Calculated properties

| crystal | space group | system | theory | result |
|---|---|---|---|---|
| ScCoSi | Pnma | - | DFT-PBEsol | bulk modulus B 152 GPa |
| TiHf5C5 | No. 12 | - | isotropic Eliashberg theory in r2SCAN | superconducting critical temperature T_c (isotropic Migdal–Eliashberg, r2SCAN) 0.3 K |
| Nb2Te2Se | No. 11 | - | DFT-PBEsol | logarithmic average phonon frequency ω_log with spin-orbit coupling 12.7 meV; λ_L (clean limit, with SOC) 135 nm; superconducting coherence length in the clean limit, including spin-orbit coupling 136 nm; superconducting gap variation over the Fermi surface with SOC 87 %; twice the first moment of the Eliashberg function α²F(ω) with SOC 153 meV² |
| CuRh2Pr2 | No. 15 | - | DFT (r2SCAN) | bulk modulus B 96 GPa |
| AgMg2GaS4 | Pmn21 | - | hybrid DFT (HSE06) | computed E_g^dir 3.44 eV |
| Hf6In2N | P-3m1 | - | DFT (r2SCAN) | E_form -0.59 eV/atom |
| HfH2S | P-3m1 | temperature: 300 | Boltzmann equation in r2SCAN+rVV10 | orientation-averaged phonon thermal conductivity at 300 K from r²SCAN Boltzmann transport calculations 12.98 W m-1 K-1; smallest eigenvalue of the κ_L tensor at 300 K (r2SCAN-BTE) 4.55 W m-1 K-1; κ_ph anisotropy ratio (max/min, 300 K, r2SCAN-BTE) 3.78; mean ratio of phonon line width to phonon frequency at 300 K (DFT-BTE, r2SCAN) 1.52 %; ratio of coherence conductivity κ_c to total lattice thermal conductivity κ_L at 300 K (BTE with the r2SCAN functional) 1.01 % |
| CrTiNbSe4 | Cm | - | DFT (r2SCAN) | mass per unit volume 5.91 g/cm^3; energy above the convex hull of competing phases 111 meV/atom; cohesion energy 4.51 eV/atom; D(E_F) 0.37 per eV per atom |